Calculated properties

LiMnCl3 (R-3) by HSE06 -> maximum magnitude of the atomic-sphere moment μ(Mn) 4.49 μB
La3FeO7 (Cmcm) by HSE06 -> maximum magnitude of the atomic-sphere moment μ(Fe) 2.86 μB, maximum magnitude of the atomic-sphere moment μ(O) 0.18 μB